Simulation summary

r²SCAN gives the (001) surface of Cr3Co (Cmcm) (4.0 Å film) (remark: doubtful) a work function of 4.62 eV. HSE gives the (100) surface of LaNiRuGe2 (I-4m2) (10.2 Å film) a work function of 3.64 eV. r2SCAN+SOC gives the (100) surface of BaInP (Pnma) (11.4 Å film) a work function of 3.45 eV. MS-PBEl gives the (110) surface of Ca2Pd3 (Cmce) (7.0 Å film) a work function of 3.47 eV. vdW-DF3-opt2 predicts that the (101) surface of LaSc5Zn4 (P4/mmm) (9.8 Å film) has a work function of 3.73 eV. HISS predicts that a Ta3Cu2Al3(11-20) slab (P3m1, No. 156) (d_slab = 8.7 Å) has a work function of 4.33 eV. BEEF-vdW predicts that a TiNb2Mo3(110) slab (P4/mmm, No. 123) (d_slab = 9.0 Å) has a work function of 4.63 eV. GGA-PBEsol predicts that an YHfCoAs2(11-20) slab (P6_3mc, No. 186) (d_slab = 8.0 Å) (remark: doubtful) has a work function of 3.85 eV. r2SCAN+SOC gives a CrSi2-type NbGe2(0001) slab (d_slab = 6.8 Å) a work function of 4.32 eV. GGA-PBEsol gives a Mg4La2PtAg(110) slab (Amm2, No. 38) (d_slab = 7.8 Å) a work function of 3.51 eV. r2SCAN+SOC gives a TaMoN(110) slab (P4/nmm, No. 129) (d_slab = 10.8 Å) a work function of 3.78 eV. HSE gives a NbCu2(110) slab (I4/mmm, No. 139) (d_slab = 9.6 Å) a work function of 4.10 eV. HISS gives a Ti6GaC(11-20) slab (R-3, No. 148) (d_slab = 11.6 Å) a work function of 3.45 eV. r2SCAN+SOC gives a BaCaZn(100) slab (I4mm, No. 107) (d_slab = 13.5 Å) a work function of 2.72 eV. GGA-PBEsol gives a CaRhAsF(101) slab (P4/nmm, No. 129) (d_slab = 10.8 Å) a work function of 4.04 eV. vdW-DF gives an IrCo2Ga(110) slab (F-43m, No. 216) (d_slab = 6.2 Å) a work function of 4.76 eV.